DFT results

formula  system  functional  remark  result
methylated amorphous SiO2 (a model of SiOCH), with 2.8 Si-CH3 and 1.4 OH per nm²  tricarbonyl(trimethylenemethane)ruthenium adsorbed on a full inhibitor layer of (tert-butyl)(dimethylamino)dimethylsilane (bound by SiMe2(tBu)(NMe2) + H* → SiC6H15* + C2H7N; 0.7 per nm²), 1.45 nm² cell  transition-state theory on r2SCAN+rVV10  not checked against measurements; one patch of a glass that a learned potential made; the slab may have a lower form; with estimated vibrations  log10 of the molecular desorption rate constant in s⁻¹ at 150 °C 12.0
clean copper (111) surface  triisobutylaluminium adsorbed on a full inhibitor layer of aniline (bound by aniline → C6H6N* + ½ H2; 5.4 per nm²), surface cell area 1.48 nm²  transition-state theory on optB88-vdW//r2SCAN+rVV10  not checked against measurements; with estimated vibrations  log10 of the molecular desorption rate constant in s⁻¹ at 150 °C 9.5; log10 of the molecular desorption rate constant in s⁻¹ at 250 °C 11.4; log10 of the molecular desorption rate constant in s⁻¹ at 350 °C 12.7
pristine (100) surface of TiN  SiH3(NSi2H6) adsorbed on a full inhibitor layer of butanethiol (bound by BuSH → C4H9S* + ½ H2; 5.6 per nm²), less one molecule per cell,, surface cell area 1.78 nm²  transition-state theory on r2SCAN+rVV10  not checked against measurements; its electronic state is in doubt; the reference layer relaxed to a lower form; with estimated vibrations  log10 of the molecular desorption rate constant in s⁻¹ at 150 °C 12.9
a-HfO₂ (6.7 OH/nm²)  HfCl4 adsorbed on a full inhibitor layer of aniline (bound by aniline + OH* → C6H6N* + H2O; 4.2 per nm²), less one molecule per cell,, surface cell area 1.19 nm²  transition-state theory on ωB97M-V//r2SCAN+rVV10  not checked against measurements; it binds more strongly between the inhibitors; one patch of a glass that a learned potential made; rates may be too high at low temperature; with estimated vibrations  log10 of the molecular desorption rate constant in s⁻¹ at 150 °C 6.0; log10 of the molecular desorption rate constant in s⁻¹ at 250 °C 8.4; log10 of the molecular desorption rate constant in s⁻¹ at 350 °C 9.9
Si(100)-(2×1) with H-Si-Si-H surface dimers (one H per dimer atom)  bis(acetylacetonato)dicarbonylruthenium adsorbed, surface cell area 2.36 nm²  transition-state theory on optB88-vdW//r2SCAN+rVV10  not checked against measurements  log10 of the molecular desorption rate constant in s⁻¹ at 150 °C 10.6; log10 of the molecular desorption rate constant in s⁻¹ at 250 °C 12.2
bare W(110)  W(CO)6 adsorbed on a full inhibitor layer of butanethiol (bound by BuSH → C4H9S* + ½ H2; 6.1 per nm²), 1.48 nm² cell  transition-state theory on optB88-vdW//r2SCAN+rVV10  not checked against measurements; with estimated vibrations  log10 of the molecular desorption rate constant in s⁻¹ at 150 °C 12.6
Ge(100)-(2×1) with H-Ge-Ge-H surface dimers (one H per dimer atom)  Mo(CO)6 adsorbed, surface cell area 1.28 nm²  transition-state theory on optB88-vdW//r2SCAN+rVV10  not checked against measurements  log10 of the molecular desorption rate constant in s⁻¹ at 150 °C 11.5; log10 of the molecular desorption rate constant in s⁻¹ at 250 °C 12.5
OH-terminated a-WO₃ (4.1 OH/nm²) as a model for tungsten native oxide  MoCl5 adsorbed on a full inhibitor layer of 3-hexyne (bound by hexyne + H* → C6H11*; 2.7 per nm²), less one molecule per cell,, surface cell area 1.46 nm²  transition-state theory on rev-vdW-DF2//r2SCAN+rVV10  not checked against measurements; one patch of a glass that a learned potential made; with estimated vibrations  log10 of the molecular desorption rate constant in s⁻¹ at 250 °C 12.2